First-principles data

[HSE06] monoclinic hafnium dioxide [P2₁/c, no. 14], Ca-Nb pair (CaHf–NbHf), charge 0, spin 1/2, about C1 symmetry, nucleus: Hf with 7 O at 2.04 to 2.20 Å, 2.09 Å from the atom with the most spin (remark: this charge is never the stable one; the isotropic part lacks core polarization): principal ¹⁷⁷Hf hyperfine value (smallest in size) = -20.2 MHz, principal ¹⁷⁷Hf hyperfine value (middle in size) = -21.6 MHz, principal ¹⁷⁷Hf hyperfine value (largest in size) = -23.3 MHz